compound; system; method; result
gas-phase oxygen transfer Cu(acac) + N2O → CuO(acac) + N2; acac: acetylacetonate; ωB97M-V//ωB97X-D3(BJ); "Eckart tunneling factor at the highest transition state (100 °C, triplet path) 1; Eckart tunneling factor at the highest transition state (200 °C, triplet path) 1; Eckart tunneling factor at the highest transition state (300 °C, triplet path) 1; Eckart tunneling factor at the highest transition state (400 °C, triplet path) 1"
gas-phase ligand exchange between Sc(N(CH3)2)3 and Si2H6 yielding Sc(N(CH3)2)2(SiH3) and SiH3N(CH3)2; -; ωB97M-V//ωB97X-D3(BJ); "Eckart tunneling factor at the highest transition state (100 °C) 1; Eckart tunneling factor at the highest transition state (200 °C) 1; Eckart tunneling factor at the highest transition state (300 °C) 1; Eckart tunneling factor at the highest transition state (400 °C) 1"
gas-phase protolysis ScCp2Cl + N2H4 → Sc(NH2NH)CpCl + CpH; -; ωB97M-V//ωB97X-D3(BJ); "Eckart tunneling factor at the highest transition state (100 °C) 1; Eckart tunneling factor at the highest transition state (200 °C) 1; Eckart tunneling factor at the highest transition state (300 °C) 1; Eckart tunneling factor at the highest transition state (400 °C) 1"
B(CH3)3 + CH3SH → B(CH3)2(SCH3) + CH4 (gas-phase protonolysis); -; ωB97M-V//ωB97X-D3(BJ); "Eckart tunneling factor at the highest transition state (100 °C) 2.3; Eckart tunneling factor at the highest transition state (200 °C) 1.6; Eckart tunneling factor at the highest transition state (300 °C) 1.4; Eckart tunneling factor at the highest transition state (400 °C) 1.3"
Sn(CH3O)3(CH3) + CH3OH → Sn(CH3O)4 + CH4 (gas-phase protonolysis); -; ωB97M-V//ωB97X-D3(BJ); "Eckart tunneling factor at the highest transition state (100 °C) 5.6; Eckart tunneling factor at the highest transition state (200 °C) 2.6; Eckart tunneling factor at the highest transition state (300 °C) 1.9; Eckart tunneling factor at the highest transition state (400 °C) 1.5"
gas-phase oxidative addition Rh(C2H4)2(acac) + PH3 → RhH(C2H4)2(acac)(PH2); acac: acetylacetonate; ωB97M-V//ωB97X-D3(BJ); "Eckart tunneling factor at the highest transition state (100 °C) 1.1; Eckart tunneling factor at the highest transition state (200 °C) 1.1; Eckart tunneling factor at the highest transition state (300 °C) 1; Eckart tunneling factor at the highest transition state (400 °C) 1"
SiHBr3 + AlH3 → SiH2Br2 + AlH2Br (gas-phase ligand exchange); -; ωB97M-V//ωB97X-D3(BJ); "Eckart tunneling factor at the highest transition state (100 °C) 1; Eckart tunneling factor at the highest transition state (200 °C) 1; Eckart tunneling factor at the highest transition state (300 °C) 1; Eckart tunneling factor at the highest transition state (400 °C) 1"
the gas-phase ligand exchange GeH4 + SiH2I2 → GeH3I + SiH3I; -; ωB97M-V//ωB97X-D3(BJ); "Eckart tunneling factor at the highest transition state (100 °C) 1; Eckart tunneling factor at the highest transition state (200 °C) 1; Eckart tunneling factor at the highest transition state (300 °C) 1; Eckart tunneling factor at the highest transition state (400 °C) 1"
the gas-phase ligand exchange Ti(N(CH3)2)4 + SiH2Cl2 → TiH(N(CH3)2)3 + SiHCl2N(CH3)2; -; ωB97M-V//ωB97X-D3(BJ); "Eckart tunneling factor at the highest transition state (100 °C) 1; Eckart tunneling factor at the highest transition state (200 °C) 1; Eckart tunneling factor at the highest transition state (300 °C) 1; Eckart tunneling factor at the highest transition state (400 °C) 1"
SiHCl(CH2CH3)2 + Zn(C2H5)2 → SiH(CH2CH3)3 + Zn(C2H5)Cl (gas-phase ligand exchange); -; ωB97M-V//ωB97X-D3(BJ); "Eckart tunneling factor at the highest transition state (100 °C) 1; Eckart tunneling factor at the highest transition state (200 °C) 1; Eckart tunneling factor at the highest transition state (300 °C) 1; Eckart tunneling factor at the highest transition state (400 °C) 1"